Simulation summary

initially bare Rh(100), after adsorbing 13.9 N per nm², removal of one surface atom as Rh(g), 1.15 nm² cell
functional: RPBE//r2SCAN+rVV10
remark: not checked against measurements; a rebuilt layer, which a real surface needn't reach; an upper bound; r2SCAN+rVV10's magnetism here may be an artefact
lowest-energy removal cost among the sites examined, any ligands taken off the surface: 5.73 eV